Computed values

| crystal | space group | case | theory | remark | result | measured |
|---|---|---|---|---|---|---|
| B2 TiIr | - | at 8 gigapascals | GGA-PBEsol | - | reflectance at 589 nm 43.18 %; extinction coefficient at 589 nm 2.160; refractive index at 193 nm 1.081 | - |
| orthorhombic WO₂ | Pbca, #61 | - | r²SCAN | - | reflectance at 589 nm 28.77 %; refractive index at 589 nm 2.851; extinction coefficient at 589 nm 1.086; refractive index at 193 nm 1.698; extinction coefficient at 193 nm 1.073 | - |
| cubic SrTiO₃ | Pm3̄m, #221 | [001], [110] shear strain component = +3% | HSE06+BSE | - | reflectance at 589 nm 19.02 %; refractive index at 589 nm 2.547 | unstrained SrTiO3 (Pm-3m): refractive index = 2.49 (average index, visible) |
| CsInBiH | P3m1 | +1% biaxial strain in the (0001) plane | HSE | - | reflectance at 589 nm 25.68 %; refractive index at 589 nm 2.955; extinction coefficient at 589 nm 0.512; refractive index at 193 nm 1.248; extinction coefficient at 193 nm 1.658 | - |
| tetragonal Nb₇Sn | I4/mmm, #139 | - | r²SCAN | - | reflectance at 589 nm 59.28 %; refractive index at 589 nm 2.683; extinction coefficient at 589 nm 3.576; refractive index at 193 nm 1.111; extinction coefficient at 193 nm 2.700 | - |
| orthorhombic NaCuSe | Cmme, #67 | (001) in-plane biaxial strain of -1% | HSE06+BSE | - | reflectance at 589 nm 18.95 %; refractive index at 589 nm 2.542 | - |
| orthorhombic LaZn₂GeC | Cmcm, #63 | (001) in-plane biaxial strain of +1.6% | r²SCAN | - | reflectance at 589 nm 44.87 %; refractive index at 589 nm 3.143; extinction coefficient at 589 nm 2.375; refractive index at 193 nm 1.228; extinction coefficient at 193 nm 2.041 | - |
| h-TiAl₂ | - | [001], [010] shear strain component = +6.75% | v2-sregTM | - | reflectance at 589 nm 56.20 %; refractive index at 589 nm 3.154; extinction coefficient at 589 nm 3.398; refractive index at 193 nm 1.215; extinction coefficient at 193 nm 3.119 | - |
| tetragonal CoNi₃Cu₄ | P4mm, #99 | - | OFR2 | - | reflectance at 589 nm 68.22 %; refractive index at 589 nm 2.118; extinction coefficient at 589 nm 4.115; refractive index at 193 nm 1.145; extinction coefficient at 193 nm 1.918 | - |
| tetragonal CaYPd₄Si₂P₂ | P4mm, #99 | - | SCAN | - | reflectance at 589 nm 44.04 %; refractive index at 589 nm 2.449; extinction coefficient at 589 nm 2.368; refractive index at 193 nm 1.884; extinction coefficient at 193 nm 1.599 | - |
| rhombohedral SbAlO₃ | R3m, #160 | - | HSE06+BSE | - | reflectance at 589 nm 16.12 %; refractive index at 589 nm 2.341 | - |
| tetragonal CrNi₂Al₃ | P4/mmm, #123 | - | r²SCAN | not the ground state | reflectance at 589 nm 51.77 %; refractive index at 589 nm 2.421; extinction coefficient at 589 nm 2.894; refractive index at 193 nm 1.976; extinction coefficient at 193 nm 2.277 | - |
| cubic Pd₆Cu₂B | Fm3̄m, #225 | (001) in-plane biaxial strain of +3% | r²SCAN | - | reflectance at 589 nm 63.83 %; refractive index at 589 nm 2.085; extinction coefficient at 589 nm 3.679; extinction coefficient at 193 nm 1.481 | - |
| tetragonal RuAl₂ | I4/mmm, #139 | +2% uniaxial deformation along [110], cell otherwise fixed | TASK | - | reflectance at 589 nm 40.35 %; refractive index at 589 nm 4.361; extinction coefficient at 589 nm 0.710; refractive index at 193 nm 2.193; extinction coefficient at 193 nm 2.464 | - |
| tetragonal TeO₂F₂ | P4/mmm, #123 | - | r2SCAN+D3(BJ) | - | reflectance at 589 nm 5.436 %; refractive index at 589 nm 1.608; extinction coefficient at 589 nm 0.000; refractive index at 193 nm 1.575; extinction coefficient at 193 nm 0.134 | - |
| Ag4CuAl5 | P4/mmm | on the lattice of Rh4CuAl5 | r²SCAN | - | reflectance at 589 nm 67.74 %; refractive index at 589 nm 3.236; extinction coefficient at 589 nm 4.710 | - |
| tetragonal TiCo₅Ge₄ | P4/mmm, #123 | - | GGA-PBEsol | - | reflectance at 589 nm 53.29 %; refractive index at 589 nm 3.446; extinction coefficient at 589 nm 3.122; refractive index at 193 nm 1.541; extinction coefficient at 193 nm 3.038 | - |
| orthorhombic Ti₂TaAl₃ | Cmmm, #65 | -3.6% uniaxial deformation along [100], cell otherwise fixed | GGA-PBEsol | - | reflectance at 589 nm 51.73 %; refractive index at 589 nm 3.128; extinction coefficient at 589 nm 2.980; refractive index at 193 nm 2.048; extinction coefficient at 193 nm 2.609 | - |
| Cu2SiSe3 | Cm | Imm2 order | r²SCAN | - | reflectance at 589 nm 29.18 %; refractive index at 589 nm 3.275; extinction coefficient at 589 nm 0.470; refractive index at 193 nm 2.403; extinction coefficient at 193 nm 1.614 | - |
| Ca2MoO4 | Cmce | at 8 GPa | GGA-PBEsol | doubtful: two programs disagree under PBEsol | reflectance at 589 nm 4.663 %; refractive index at 589 nm 1.528 | - |
| Pt3Al | I4/mmm | - | r²SCAN | - | reflectance at 589 nm 61.81 %; refractive index at 589 nm 3.484; extinction coefficient at 589 nm 4.048; refractive index at 193 nm 1.843; extinction coefficient at 193 nm 1.438 | - |
| TaRu | P4/mmm | +1.5% uniaxial strain along [001] | WC | - | reflectance at 589 nm 54.08 %; refractive index at 589 nm 4.426; extinction coefficient at 589 nm 3.018; refractive index at 193 nm 1.192; extinction coefficient at 193 nm 3.131 | - |
| AlB2-type NbB₂ | - | [112̄0], [0001] shear strain component = +4.5% | AM05 | - | reflectance at 589 nm 69.59 %; refractive index at 589 nm 2.061; extinction coefficient at 589 nm 4.212; refractive index at 193 nm 2.453; extinction coefficient at 193 nm 2.222 | - |
| trigonal HfPtS₃Te | P3m1, #156 | uniaxially strained by +4.5% along [0001] | HSE12s | doubtful: the result may have an error that comes from the set-up or the analysis | reflectance at 589 nm 43.76 %; refractive index at 589 nm 4.378; extinction coefficient at 589 nm 1.488 | - |